compound & symmetry & functional & result \\
\hline
tetragonal ordered Mg0.25Hg0.5Zn0.25Te & P-4m2, no. 115 & LDA & lowest ω_opt(Γ) (< 0 if imaginary) 24.10 cm-1 \\
rhombohedral ordered ZnS0.5Se0.25Te0.25 & R3m, no. 160 & PBEsol & c33 122.7 GPa; c44 24.90 GPa; Voigt-Reuss-Hill Poisson ratio ν_VRH 0.303; longitudinal wave velocity of the polycrystalline aggregate 4.567 km s⁻¹; speed of sound (shear waves, polycrystal) 2.426 km s⁻¹; θ_D^el 287.8 K \\